HSE06 on r2SCAN+rVV10 geometries gives polar orthorhombic ZrO2 with Si substituting for 6.25% of the cations (Zr30Si2O64 SQS (one configuration), (001) film strained biaxially by -1%, collective polarization reversal, o-t-o path) a computed band gap E_g (at the transition state) of 5.65 eV.
HSE06 on r2SCAN+rVV10 geometries predicts that the 180° wall between polar domains on the (21-30) plane of wurtzite MgSe (IDB* inversion domain boundary, kinks every 2½ unit cells, wall step by motion of these kinks, biaxial strain of -3% normal to the c axis) (remark: not checked against measurements; small changes of the gap are unreliable) has a computed band gap E_g (of a single domain, on the supercell's k-mesh) of 3.65 eV, a computed band gap E_g (with the walls, on the supercell's k-mesh) of 3.71 eV, a ΔE_v (relative to single domain) of -0.01 eV and a conduction band minimum relative to that of a single domain of 0.04 eV.
GGA-PBEsol gives orthorhombic antipolar ZrO2 (space group No. 61, Pbca) containing yttrium on 6.25% of its cation sites and charge-balancing oxygen vacancies on 1.56% of its O sites (zero external stress, random alloy modelled by one Zr30Y2O63 SQS) (remark: not checked against measurements) a computed band gap E_g (counting any defect levels) of 3.42 eV.
HSE06 on r2SCAN+rVV10 geometries predicts that scandium-doped wurtzite GaN (8.33% of cation sites) ((0001) film biaxially strained by -2%, one Ga44Sc4N48 SQS, P reversal in 48 f.u., lowest path found, path unconstrained) has a computed band gap E_g (at the transition state) of 3.48 eV.
HSE06 on r2SCAN+rVV10 geometries gives layered hexagonal (held flat) AlN with Sc on 50% of the cation sites (clamped to the wurtzite phase's (0001) plane at -2% biaxial strain, one quasi-random Al24Sc24N48 cell) (remark: this method missed its lab check) a computed band gap E_g (counting any defect levels) of 2.00 eV.
HSE06 on r2SCAN+rVV10 geometries gives gallium-doped wurtzite Al0.75Sc0.25N (16.7% of cation sites) ((0001) film biaxially strained by -3%, one Al28Sc12Ga8N48 SQS, P reversal in 48 f.u., lowest path found, path unconstrained) a computed band gap E_g (at the transition state) of 4.41 eV.
HSE06 on r2SCAN+rVV10 geometries predicts that layered hexagonal (held flat) GaN with compensating vacancies on 2.08% of the cation sites and compensating vacancies on 2.08% of the N sites (relaxed lattice, Ga47N47 simulation cell) (remark: this method missed its lab check) has a computed band gap E_g (counting any defect levels) of 1.81 eV.
HSE06 on r2SCAN+rVV10 geometries predicts that polar orthorhombic ZrO2 with Ce substituting for 6.25% of the cations ((111) film biaxially strained by 0%, one Zr30Ce2O64 SQS, P reversal in 32 f.u., lowest path found, path unconstrained) has a computed band gap E_g (at the transition state) of 4.09 eV.
r2SCAN meta-GGA gives polar orthorhombic (Pca21) Hf0.5Zr0.5O2 with Ba on 3.12% of the cation sites and compensating vacancies on 1.56% of the O sites ((111) film at +3% biaxial strain, one quasi-random Zr16Hf15BaO63 cell) (remark: not checked against measurements) a computed band gap E_g (counting any defect levels) of 4.28 eV.
GGA-PBEsol gives P42/nmc tetragonal ZrO2, Sr on 3.12% of cation sites, compensating O vacancies on 1.56% of O sites (epitaxial constraint: polar phase (111), biaxial strain +2%, orientation of lowest energy for this phase, 1 SQS, Zr31SrO63) (remark: not checked against measurements; the tetragonal cell is distorted, and is tetragonal only on average) a computed band gap E_g (counting any defect levels) of 3.60 eV.
DD-PBE0 on r2SCAN+rVV10 geometries predicts that a (110)-oriented SrTiO3/BaTiO3 perovskite superlattice (layers 3 and 1 cation planes thick, respectively, unstressed cell, space group Pm) (remark: not checked against measurements) has a computed band gap E_g of 3.43 eV.
HSE06 on r2SCAN+rVV10 geometries gives a rutile TiO2 supercell (8 formula units) with 1 Mg substituting for Ti and 2 F for O (stress-free C2/m cell, most stable atomic arrangement found) (remark: not checked against measurements) a computed band gap E_g of 3.74 eV.